The reaction SiH4(g) → SiH3* + H* (dissociative adsorption) at two top atoms that face each other across a trough (bare Si and bare Si) on otherwise H-covered Si(110) (1.25 nm² cell) was studied in transition-state theory on r2SCAN+rVV10 (remark: this method missed its lab check on barriers; a barrierless path may exist), where its log10 of the rate in s⁻¹ per unoccupied site for gas-phase reactant at 1 Torr crossing the barrier at 400 °C equals 3.6, its log10 of the rate in s⁻¹ per unoccupied site for gas-phase reactant at 1 Torr crossing the barrier at 600 °C equals 3.7, its log10 of the rate in s⁻¹ per unoccupied site for gas-phase reactant at 1 Torr crossing the barrier at 800 °C equals 3.8 and its log10 of the rate in s⁻¹ per unoccupied site for gas-phase reactant at 1 Torr crossing the barrier at 1000 °C equals 3.9.

The etch step *Zn + *SH + HBr(g) → *Zn-Br + H2S(g) (HBr turning SH into H2S; once the site has reacted with 1 HBr) on zb-ZnS(110), bare (surface area of 1.22 nm² per cell) was studied in transition-state theory on r2SCAN+rVV10 (remark: not checked against measurements; a higher saddle may lie on the way; a lower path may exist; the barrier may be largely the molecule's release from another site; the saddle may be that of another motion), where its base-10 logarithm of the forward rate per unoccupied site in s⁻¹, from the gas at 1 Torr, 250 °C equals -0.1, its base-10 logarithm of the forward rate per unoccupied site in s⁻¹, from the gas at 1 Torr, 600 °C equals 1.3, its log10(k/s⁻¹) from the adsorbed state at 25 °C equals -3.3, its log10(k/s⁻¹) from the adsorbed state at 250 °C equals 3.9 and its log10(k/s⁻¹) from the adsorbed state at 600 °C equals 7.7.

Within transition-state theory on HSE06-D3(BJ)//r2SCAN+rVV10 with a ωB97M-V cluster correction, the reaction O-Si(OH)(OEt)2* + H2O → O-Si(OH)2(OEt)* + EtOH (co-reactant's ligand exchange; following O-H* + Si(OEt)4 → O-Si(OEt)3* + EtOH and then O-Si(OEt)3* + H2O → O-Si(OH)(OEt)2* + EtOH; the grafted Si is bonded to one O of the surface) on α-cristobalite SiO2(101) with a single-silanol density of 4.9 nm⁻² (in-plane supercell area of 1.63 nm²) (remark: r2SCAN+rVV10 missed its lab check on barriers; a higher saddle may lie on the way) is found to have a log10 of the gas-surface reaction rate per available site (s⁻¹) at a reactant partial pressure of 1 Torr and 100 °C of -7.5, a log10 of the gas-surface reaction rate per available site (s⁻¹) at a reactant partial pressure of 1 Torr and 200 °C of -5.7, a log10 of the gas-surface reaction rate per available site (s⁻¹) at a reactant partial pressure of 1 Torr and 300 °C of -4.6, a log10 of the gas-surface reaction rate per available site (s⁻¹) at a reactant partial pressure of 1 Torr and 400 °C of -3.7, a log10(k/s⁻¹) from the adsorbed state at 100 °C of -5.6 and a log10(k/s⁻¹) from the adsorbed state at 200 °C of -2.0.

The reaction H2O(g) + CH3* → OH* + CH4(g) (exchange with a surface group; the molecule's H atom bonds to the surface group's C atom, and the rest of the molecule stays on the surface) at a surface In atom on otherwise H-terminated InN(0001) (fractional H surface coverage 0.75, In-H at a neighbouring site, slab supercell with 1.30 nm² surface area per side) was studied in transition-state theory on rev-vdW-DF2//r2SCAN+rVV10 (remark: not checked against measurements), where its log10 of the rate in s⁻¹ per unoccupied site for gas-phase reactant at 1 Torr crossing the barrier at 400 °C equals 3.6, its log10 of the rate in s⁻¹ per unoccupied site for gas-phase reactant at 1 Torr crossing the barrier at 550 °C equals 3.3, its log10 of the rate in s⁻¹ per unoccupied site for gas-phase reactant at 1 Torr crossing the barrier at 700 °C equals 3.2, its log10(k/s⁻¹) from the adsorbed state at 400 °C equals 8.0, its log10(k/s⁻¹) from the adsorbed state at 550 °C equals 8.8 and its log10(k/s⁻¹) from the adsorbed state at 700 °C equals 9.3.

Within transition-state theory on r2SCAN+rVV10, the reaction AsH3(g) + CH3* → AsH2* + CH4(g) (exchange with a surface group; the molecule's H atom bonds to the surface group's C atom, and the rest of the molecule stays on the surface) at a surface Ga atom on otherwise clean (110)-oriented GaSb surface (with an H-terminated Sb neighbour, 1.58 nm² supercell) (remark: not checked against measurements) is found to have a log10 of the rate in s⁻¹ per unoccupied site for gas-phase reactant at 1 Torr crossing the barrier at 400 °C of -1.5, a log10 of the rate in s⁻¹ per unoccupied site for gas-phase reactant at 1 Torr crossing the barrier at 550 °C of -0.9, a log10 of the rate in s⁻¹ per unoccupied site for gas-phase reactant at 1 Torr crossing the barrier at 700 °C of -0.5, a log10(k/s⁻¹) from the adsorbed state at 400 °C of 3.9, a log10(k/s⁻¹) from the adsorbed state at 550 °C of 5.3 and a log10(k/s⁻¹) from the adsorbed state at 700 °C of 6.3.

Within transition-state theory on HSE06-D3(BJ)//r2SCAN+rVV10, the ligand transfer F* + HBr → Br* + HF, which hands Br to a top Ga atom (originally bonded to 5 F) on GaF3(01-12) slab at its fivefold-coordinated site (surface area of 2.01 nm² per cell) (remark: r2SCAN+rVV10 missed its lab check on barriers; a higher saddle may lie on the way; a lower path may exist; the saddle covers only a later part of the step) is found to have a base-10 logarithm of the forward rate per unoccupied site in s⁻¹, from the gas at 1 Torr, 150 °C of 4.5, a base-10 logarithm of the forward rate per unoccupied site in s⁻¹, from the gas at 1 Torr, 250 °C of 4.1, a base-10 logarithm of the forward rate per unoccupied site in s⁻¹, from the gas at 1 Torr, 350 °C of 3.9, a log10 of the rate constant in reciprocal seconds for surmounting the barrier from the start of the path, at 150 °C of 3.3, a log10 of the rate constant in reciprocal seconds for surmounting the barrier from the start of the path, at 250 °C of 5.2 and a log10 of the rate constant in reciprocal seconds for surmounting the barrier from the start of the path, at 350 °C of 6.6.

Within transition-state theory on rev-vdW-DF2//r2SCAN+rVV10, the reaction SiH4(g) → SiH3* + H* (dissociative adsorption) at the two atoms of one dimer (bare Ge and bare Ge) on clean Si(001)-2×1, with its top three layers of Ge (2.36 nm² cell) (remark: r2SCAN+rVV10 missed its lab check on barriers) is found to have a log10 of the rate in s⁻¹ per unoccupied site for gas-phase reactant at 1 Torr crossing the barrier at 400 °C of -0.6, a log10 of the rate in s⁻¹ per unoccupied site for gas-phase reactant at 1 Torr crossing the barrier at 600 °C of 0.4, a log10 of the rate in s⁻¹ per unoccupied site for gas-phase reactant at 1 Torr crossing the barrier at 800 °C of 1.1, a log10 of the rate in s⁻¹ per unoccupied site for gas-phase reactant at 1 Torr crossing the barrier at 1000 °C of 1.6, a log10(k/s⁻¹) from the adsorbed state at 400 °C of 6.1 and a log10(k/s⁻¹) from the adsorbed state at 600 °C of 7.5.

Within transition-state theory on RPBE//r2SCAN+rVV10, the etch step (*N)SiF3 + HF(g) → *NH + SiF4(g) (HF breaking the last Si-N back bond; once the site has reacted with 2 HF) on amorphous Si3N4 with NH2 and NH surface densities of 4.3 and 4.3 nm⁻² (at the silicon atom originally bound to fluorine at 1.57, 1.58 and 1.59 Å and to nitrogen at 1.68 Å, with the 1.68 Å bond being cleaved, 1.16 nm² slab model) (remark: r2SCAN+rVV10 missed its lab check on barriers; a higher saddle may lie on the way; its edge-sharing tetrahedra may be unusually reactive; one patch of a glass that a learned potential made; one site of one small amorphous model; the reference surface relaxed to a lower form; the surface is metastable, as it has a lower form) is found to have a log10 of the forward rate per vacant site (s⁻¹) from the gas at a reactant partial pressure of 1 Torr and 250 °C of -11.8, a log10 of the forward rate per vacant site (s⁻¹) from the gas at a reactant partial pressure of 1 Torr and 600 °C of -6.0, a log10(k/s⁻¹) for barrier crossing from the adsorbed state at 25 °C of -20.0, a log10(k/s⁻¹) for barrier crossing from the adsorbed state at 250 °C of -6.1 and a log10(k/s⁻¹) for barrier crossing from the adsorbed state at 600 °C of 1.3.

Within transition-state theory on rev-vdW-DF2//r2SCAN+rVV10, the reaction CH4(g) + H* → CH3* + H2(g) (exchange with a surface group; the two bonds swap partners) at a surface Si atom on H-covered 3C-SiC(001)-2×1 (1.52 nm² cell) (remark: not checked against measurements) is found to have a log10 of the rate in s⁻¹ per unoccupied site for gas-phase reactant at 1 Torr crossing the barrier at 1100 °C of -8.0, a log10 of the rate in s⁻¹ per unoccupied site for gas-phase reactant at 1 Torr crossing the barrier at 1350 °C of -6.2 and a log10 of the rate in s⁻¹ per unoccupied site for gas-phase reactant at 1 Torr crossing the barrier at 1600 °C of -4.8.

Within transition-state theory on r2SCAN+rVV10, the reaction B(CH3)3(g) → B(CH3)2* + CH3* (dissociative adsorption) at the two atoms of one dimer (bare C and bare C) on diamond(001)-2×1, otherwise covered with H (A = 1.01 nm² per surface cell) (remark: this method missed its lab check on barriers) is found to have a log10 of the rate in s⁻¹ per unoccupied site for gas-phase reactant at 1 Torr crossing the barrier at 700 °C of -2.6, a log10 of the rate in s⁻¹ per unoccupied site for gas-phase reactant at 1 Torr crossing the barrier at 900 °C of -2.3, a log10 of the rate in s⁻¹ per unoccupied site for gas-phase reactant at 1 Torr crossing the barrier at 1100 °C of -2.0, a log10(k/s⁻¹) from the adsorbed state at 700 °C of 6.8 and a log10(k/s⁻¹) from the adsorbed state at 900 °C of 7.4.

Within transition-state theory on HSE06-D3(BJ)//r2SCAN+rVV10, the reaction OH* + N2H4 → NHNH2* + H2O (surface group's replacement) on hydroxylated rutile SnO2(110), with 4.7 terminal OH and 4.7 bridging OH per nm² (1.29 nm² cell) (remark: not checked against measurements; a spin crossing wasn't calculated; charge probably enters the slab's conduction band, so it's sensitive to the k-mesh and method; its electronic state is in doubt; sensitive to the slab's thickness) is found to have a log10 of the rate in s⁻¹ per unoccupied site for gas-phase reactant at 1 Torr crossing the barrier at 100 °C of -6.9, a log10 of the rate in s⁻¹ per unoccupied site for gas-phase reactant at 1 Torr crossing the barrier at 200 °C of -5.0, a log10 of the rate in s⁻¹ per unoccupied site for gas-phase reactant at 1 Torr crossing the barrier at 300 °C of -3.7, a log10 of the rate in s⁻¹ per unoccupied site for gas-phase reactant at 1 Torr crossing the barrier at 400 °C of -2.8, a log10(k/s⁻¹) from the adsorbed state at 100 °C of -4.0 and a log10(k/s⁻¹) from the adsorbed state at 200 °C of -0.4.

Within transition-state theory on rev-vdW-DF2//r2SCAN+rVV10, the reaction AsH3(g) → AsH2* + H* (dissociative adsorption; AsH2 goes to the In atom and H to the As atom) at two bonded surface atoms (bare In and bare As) on clean GaAs(110) surface (A = 1.35 nm² per surface cell) (remark: r2SCAN+rVV10 missed its lab check on barriers) is found to have a log10 of the rate in s⁻¹ per unoccupied site for gas-phase reactant at 1 Torr crossing the barrier at 400 °C of -3.1, a log10 of the rate in s⁻¹ per unoccupied site for gas-phase reactant at 1 Torr crossing the barrier at 550 °C of -2.0, a log10 of the rate in s⁻¹ per unoccupied site for gas-phase reactant at 1 Torr crossing the barrier at 700 °C of -1.2, a log10(k/s⁻¹) from the adsorbed state at 400 °C of 3.8, a log10(k/s⁻¹) from the adsorbed state at 550 °C of 5.4 and a log10(k/s⁻¹) from the adsorbed state at 700 °C of 6.5.

Within transition-state theory on HSE06-D3(BJ)//r2SCAN+rVV10, the reaction O-Ti(OtBu)3* + H2O → O-Ti(OH)(OtBu)2* + tBuOH (co-reactant's ligand exchange; following O-H* + Ti(OtBu)4 → O-Ti(OtBu)3* + tBuOH; the grafted Ti is bonded to one O and one OH of the surface) on hydroxylated (001) surface of anatase TiO2, bearing 4.7 terminal OH groups per square nanometre (A = 1.28 nm² per surface cell) (remark: r2SCAN+rVV10 missed its lab check on barriers; the products lie above the transition state) is found to have a log10 of the rate in s⁻¹ per unoccupied site for gas-phase reactant at 1 Torr crossing the barrier at 100 °C of 3.7, a log10 of the rate in s⁻¹ per unoccupied site for gas-phase reactant at 1 Torr crossing the barrier at 200 °C of 3.2, a log10 of the rate in s⁻¹ per unoccupied site for gas-phase reactant at 1 Torr crossing the barrier at 300 °C of 2.9, a log10 of the rate in s⁻¹ per unoccupied site for gas-phase reactant at 1 Torr crossing the barrier at 400 °C of 2.8, a log10(k/s⁻¹) from the adsorbed state at 100 °C of 7.3 and a log10(k/s⁻¹) from the adsorbed state at 200 °C of 8.4.

The reaction OH* + N2H4 → NHNH2* + H2O (surface group's replacement) on β-Ga2O3(010), hydroxylated, terminal OH 5.8 nm⁻², bridging OH 5.8 nm⁻² (A = 1.37 nm² per surface cell) was studied in transition-state theory on RPBE//r2SCAN+rVV10 (remark: not checked against measurements; the barrier may be largely the molecule's release from another site; the products lie above the transition state), where its log10 of the rate in s⁻¹ per unoccupied site for gas-phase reactant at 1 Torr crossing the barrier at 300 °C equals -4.3, its log10 of the rate in s⁻¹ per unoccupied site for gas-phase reactant at 1 Torr crossing the barrier at 400 °C equals -3.5, its log10(k/s⁻¹) from the adsorbed state at 100 °C equals -0.5, its log10(k/s⁻¹) from the adsorbed state at 200 °C equals 2.3, its log10(k/s⁻¹) from the adsorbed state at 300 °C equals 4.1 and its log10(k/s⁻¹) from the adsorbed state at 400 °C equals 5.4.

Within transition-state theory on r2SCAN+rVV10, the etch step (*Ge)(*GeH)GeF2 + HF(g) → (*GeH)GeF3 + *GeH (HF breaking the Ge-Ge back bond; once the site has reacted with 1 HF) on Ge(110) surface with each topmost Ge atom bonded to one H atom (simulation cell of 1.36 nm²) (remark: this method missed its lab check on barriers; a higher saddle may lie on the way) is found to have a log10 of the forward rate per vacant site (s⁻¹) from the gas at a reactant partial pressure of 1 Torr and 25 °C of -15.3, a log10 of the forward rate per vacant site (s⁻¹) from the gas at a reactant partial pressure of 1 Torr and 250 °C of -7.5, a log10 of the forward rate per vacant site (s⁻¹) from the gas at a reactant partial pressure of 1 Torr and 600 °C of -3.3, a log10(k/s⁻¹) for barrier crossing from the adsorbed state at 25 °C of -12.1, a log10(k/s⁻¹) for barrier crossing from the adsorbed state at 250 °C of -1.8 and a log10(k/s⁻¹) for barrier crossing from the adsorbed state at 600 °C of 3.7.

The ligand transfer F* + AlH(CH3)2 → H* + AlF(CH3)2, which hands H to a top Hf atom (originally bonded to 6 F) on HfF4 (amorphous) (surface area of 1.39 nm² per cell) was studied in transition-state theory on RPBE//r2SCAN+rVV10 (remark: r2SCAN+rVV10 missed its lab check on barriers; a lower path may exist; one site of one small amorphous model; the barrier may be largely the molecule's release from another site; the products lie above the transition state), where its base-10 logarithm of the forward rate per unoccupied site in s⁻¹, from the gas at 1 Torr, 350 °C equals -2.0, its log10(k/s⁻¹) from the adsorbed state at 150 °C equals -1.7, its log10(k/s⁻¹) from the adsorbed state at 250 °C equals 1.0 and its log10(k/s⁻¹) from the adsorbed state at 350 °C equals 2.8.

Within transition-state theory on RPBE//r2SCAN+rVV10, the etch step *Ga + *AsH2 + HBr(g) → *Ga-Br + AsH3(g) (HBr turning AsH2 into AsH3, with its Br going to Ga; once the site has reacted with 2 HBr) on pristine In0.5Ga0.5As(110) (simulation cell of 1.46 nm²) (remark: not checked against measurements; a lower path may exist; the alloy is an ordered stand-in) is found to have a log10 of the forward rate per vacant site (s⁻¹) from the gas at a reactant partial pressure of 1 Torr and 25 °C of -3.7, a log10 of the forward rate per vacant site (s⁻¹) from the gas at a reactant partial pressure of 1 Torr and 250 °C of -1.0, a log10 of the forward rate per vacant site (s⁻¹) from the gas at a reactant partial pressure of 1 Torr and 600 °C of 0.6, a barrier-crossing rate constant from the first point on the reaction path at 25 °C, expressed as log10(k/s⁻¹) of 3.0 and a barrier-crossing rate constant from the first point on the reaction path at 250 °C, expressed as log10(k/s⁻¹) of 7.4.

The reaction O-H* + Si3H8 → O-SiH2(SiH3)* + SiH4 (first ligand exchange) on hydroxylated monoclinic HfO2(-111) surface bearing 2.3 terminal OH and 2.3 bridging OH per nm² (in-plane supercell area of 1.31 nm²) was studied in transition-state theory on r2SCAN+rVV10 (remark: this method missed its lab check on barriers), where its log10 of the gas-surface reaction rate per available site (s⁻¹) at a reactant partial pressure of 1 Torr and 100 °C equals -1.0, its log10 of the gas-surface reaction rate per available site (s⁻¹) at a reactant partial pressure of 1 Torr and 200 °C equals -0.9, its log10 of the gas-surface reaction rate per available site (s⁻¹) at a reactant partial pressure of 1 Torr and 300 °C equals -0.7, its log10 of the gas-surface reaction rate per available site (s⁻¹) at a reactant partial pressure of 1 Torr and 400 °C equals -0.6, its log10(k/s⁻¹) from the adsorbed state at 100 °C equals 1.0 and its log10(k/s⁻¹) from the adsorbed state at 200 °C equals 3.4.

Within transition-state theory on r2SCAN+rVV10, the reaction O-H* + ZnMe2 → O-ZnMe* + CH4 (first ligand exchange) on hydroxylated α-Al2O3(0001), with 15.3 bridging OH per nm² (in-plane supercell area of 1.37 nm²) (remark: this method missed its lab check on barriers) is found to have a log10 of the gas-surface reaction rate per available site (s⁻¹) at a reactant partial pressure of 1 Torr and 100 °C of 2.3, a log10 of the gas-surface reaction rate per available site (s⁻¹) at a reactant partial pressure of 1 Torr and 200 °C of 2.1, a log10 of the gas-surface reaction rate per available site (s⁻¹) at a reactant partial pressure of 1 Torr and 300 °C of 2.0, a log10 of the gas-surface reaction rate per available site (s⁻¹) at a reactant partial pressure of 1 Torr and 400 °C of 2.0, a log10(k/s⁻¹) from the adsorbed state at 100 °C of 4.2 and a log10(k/s⁻¹) from the adsorbed state at 200 °C of 6.0.

Within transition-state theory on HSE06-D3(BJ)//r2SCAN+rVV10, the reaction H2(g) + CH3* → H* + CH4(g) (exchange with a surface group; the molecule's H atom bonds to the surface group's C atom, and the rest of the molecule stays on the surface) at a surface In atom on otherwise clean InSb(110) (a neighbouring Sb bears H, 1.80 nm² cell) (remark: not checked against measurements) is found to have a log10 of the rate in s⁻¹ per unoccupied site for gas-phase reactant at 1 Torr crossing the barrier at 300 °C of -8.4, a log10 of the rate in s⁻¹ per unoccupied site for gas-phase reactant at 1 Torr crossing the barrier at 400 °C of -6.7 and a log10 of the rate in s⁻¹ per unoccupied site for gas-phase reactant at 1 Torr crossing the barrier at 500 °C of -5.5.

The etch step CH3Cl(g) → CH3 (on 1 Ru) + Cl (on 1 Ru) (CH3Cl breaking its C-Cl bond) on clean RuO2(110) surface (surface area of 1.18 nm² per cell) was studied in transition-state theory on RPBE//r2SCAN+rVV10 (remark: not checked against measurements; its electronic state is in doubt; r2SCAN+rVV10's magnetism here may be an artefact), where its base-10 logarithm of the forward rate per unoccupied site in s⁻¹, from the gas at 1 Torr, 250 °C equals -11.6, its base-10 logarithm of the forward rate per unoccupied site in s⁻¹, from the gas at 1 Torr, 600 °C equals -6.4 and its log10(k/s⁻¹) from the adsorbed state at 25 °C equals -11.3.

The etch step CHF3(g) → CHF2 (on 1 Ni) + F (on 3 Ni) (CHF3 breaking its C-F bond) on bare Ni(111) (0.83 nm² cell) was studied in transition-state theory on r2SCAN+rVV10 (remark: not checked against measurements), where its base-10 logarithm of the forward rate per unoccupied site in s⁻¹, from the gas at 1 Torr, 25 °C equals -17.9, its base-10 logarithm of the forward rate per unoccupied site in s⁻¹, from the gas at 1 Torr, 250 °C equals -8.7, its base-10 logarithm of the forward rate per unoccupied site in s⁻¹, from the gas at 1 Torr, 600 °C equals -3.5, its log10(k/s⁻¹) from the adsorbed state at 25 °C equals -11.4, its log10(k/s⁻¹) from the adsorbed state at 250 °C equals -0.9 and its log10(k/s⁻¹) from the adsorbed state at 600 °C equals 4.8.

The reaction NH3(g) → NH2* + H* (dissociative adsorption; NH2 goes to the Al atom and H to the As atom) at two bonded surface atoms (bare Al and bare As) on clean AlAs(110) surface (in-plane supercell area of 1.36 nm²) was studied in transition-state theory on HSE06-D3(BJ)//r2SCAN+rVV10 (remark: r2SCAN+rVV10 missed its lab check on barriers), where its log10 of the gas-surface reaction rate per available site (s⁻¹) at a reactant partial pressure of 1 Torr and 550 °C equals 2.0, its log10 of the gas-surface reaction rate per available site (s⁻¹) at a reactant partial pressure of 1 Torr and 700 °C equals 2.2, its log10(k/s⁻¹) from the adsorbed state at 400 °C equals -0.2, its log10(k/s⁻¹) from the adsorbed state at 550 °C equals 2.3 and its log10(k/s⁻¹) from the adsorbed state at 700 °C equals 4.1.

Within transition-state theory on rev-vdW-DF2//r2SCAN+rVV10, the reaction Si3H8(g) + H* → Si2H5* + SiH4(g) (exchange with a surface group; the molecule's Si atom gives one of its own H atoms to the leaving group, and takes the surface's) at a surface Sn atom next to Ge on H/Ge(001)-(2×1) (A = 2.56 nm² per surface cell) (remark: not checked against measurements; a lower path may exist) is found to have a log10 of the rate in s⁻¹ per unoccupied site for gas-phase reactant at 1 Torr crossing the barrier at 300 °C of -9.6, a log10 of the rate in s⁻¹ per unoccupied site for gas-phase reactant at 1 Torr crossing the barrier at 400 °C of -7.9, a log10 of the rate in s⁻¹ per unoccupied site for gas-phase reactant at 1 Torr crossing the barrier at 500 °C of -6.7, a log10(k/s⁻¹) from the adsorbed state at 300 °C of -0.9, a log10(k/s⁻¹) from the adsorbed state at 400 °C of 1.2 and a log10(k/s⁻¹) from the adsorbed state at 500 °C of 2.8.

Within transition-state theory on r2SCAN+rVV10, the etch step CH3Cl(g) → CH3 (on 1 Au) + Cl (on 3 Au) (CH3Cl breaking its C-Cl bond) on bare Au(111) (1.16 nm² cell) (remark: not checked against measurements) is found to have a base-10 logarithm of the forward rate per unoccupied site in s⁻¹, from the gas at 1 Torr, 25 °C of -17.0, a base-10 logarithm of the forward rate per unoccupied site in s⁻¹, from the gas at 1 Torr, 250 °C of -8.5, a base-10 logarithm of the forward rate per unoccupied site in s⁻¹, from the gas at 1 Torr, 600 °C of -3.7, a log10(k/s⁻¹) from the adsorbed state at 25 °C of -13.6, a log10(k/s⁻¹) from the adsorbed state at 250 °C of -2.6 and a log10(k/s⁻¹) from the adsorbed state at 600 °C of 3.4.

Within transition-state theory on r2SCAN+rVV10, the reaction O-H* + AlMe3 → O-AlMe2* + CH4 (first ligand exchange) on GaAs(110), with one OH on each top Ga and one H on each top As (1.35 nm² cell) (remark: this method missed its lab check on barriers) is found to have a log10 of the rate in s⁻¹ per unoccupied site for gas-phase reactant at 1 Torr crossing the barrier at 400 °C of 4.7, a log10(k/s⁻¹) from the adsorbed state at 100 °C of 3.9, a log10(k/s⁻¹) from the adsorbed state at 200 °C of 5.8, a log10(k/s⁻¹) from the adsorbed state at 300 °C of 7.1 and a log10(k/s⁻¹) from the adsorbed state at 400 °C of 8.0.

Within transition-state theory on rev-vdW-DF2//r2SCAN+rVV10, the reaction O-Zr(NEt2)3* + H2O → O-Zr(NEt2)2(OH)* + HNEt2 (co-reactant's ligand exchange; following O-H* + Zr(NEt2)4 → O-Zr(NEt2)3* + HNEt2; the grafted Zr is bonded to two O of the surface) on hydroxylated monoclinic ZrO2(-111), with 4.5 bridging OH per nm² (1.33 nm² cell) (remark: r2SCAN+rVV10 missed its lab check on barriers; the barrier may be largely the molecule's release from another site) is found to have a log10 of the gas-surface reaction rate per available site (s⁻¹) at a reactant partial pressure of 1 Torr and 300 °C of 1.3, a log10 of the gas-surface reaction rate per available site (s⁻¹) at a reactant partial pressure of 1 Torr and 400 °C of 1.4, a log10(k/s⁻¹) from the adsorbed state at 100 °C of -2.5, a log10(k/s⁻¹) from the adsorbed state at 200 °C of 0.8, a log10(k/s⁻¹) from the adsorbed state at 300 °C of 2.9 and a log10(k/s⁻¹) from the adsorbed state at 400 °C of 4.4.